We ran RPBE//r2SCAN+rVV10 on the reaction Hthd → C11H19O2* + H* (by C-H scission; Hthd = 2,2,6,6-tetramethyl-3,5-heptanedione (enol)) on bare ruthenium(0001) (1.57 nm² cell) (remark: not checked against measurements) and found that its annealed-surface reaction energy, separated reactants to adsorbed products is 1.13 eV.
When the reaction N-H* + HfCp(NMe2)3 → N-Hf(C5H5)(NMe2)2* + HNMe2 (HfCp(NMe2)3 = (cyclopentadienyl)tris(dimethylamido)hafnium) at a full inhibitor layer of methanesulfonic acid (bound by MeSO3H + NH2* → CH3SO3* + NH3; 3.4 per nm²), less one molecule per cell, on amorphous Si$_{3}$N$_{4}$ surface with 4.3 NH$_{2}$ nm⁻² and 4.3 NH nm⁻² (1.16 nm² cell) is calculated with r2SCAN+rVV10 (remark: not checked against measurements; its edge-sharing tetrahedra may be unusually reactive; one patch of a glass that a learned potential made; the slab has a lower form), the reaction energy including product desorption, relative to the separated reactants is 0.25 eV.
When the reaction Mo(NtBu)2(NMe2)2 → Mo(NtBu)2(NMe2)* + NMe2* (Mo(NtBu)2(NMe2)2 = bis(tert-butylimido)bis(dimethylamido)molybdenum) at a full inhibitor layer of 3-hexyne (bound by hexyne → C6H9* + ½ H2; 3.3 per nm²), less one molecule per cell, on bare molybdenum(110) (1.54 nm² cell) is calculated with r2SCAN+rVV10 (remark: not checked against measurements; a product has no bond to the surface, and might desorb), the reaction energy with the products still adsorbed, referenced to the separated reactants is -0.24 eV.
We ran HSE06-D3(BJ)//r2SCAN+rVV10 with a ωB97M-V cluster correction on the etch step (*Si)GeH(OH)2 → *Si(OH) + GeH(OH)(g) (GeH(OH) leaving) on H-terminated Si(111) (one H per surface Si atom) (1.15 nm² cell) (remark: r2SCAN+rVV10 missed its lab check on desorption) and found that its reaction energy to separated products is 1.05 eV.